Pt₆Ni₂Al (100) (No. 12), film thickness 8.1 Å | HSE | calculated band gap 0.00 eV
Ru3CuAl2 (P-3m1), (10-10) surface, 3.6 Å film | HSE | calculated band gap 0.00 eV
Sc3NiAl5 (P-62m), (10-10) surface, 17.3 Å film | SG4 | calculated band gap 0.00 eV
LaYAu₄ (101) (No. 123), film thickness 10.4 Å | GGA-PBEsol | calculated band gap 0.00 eV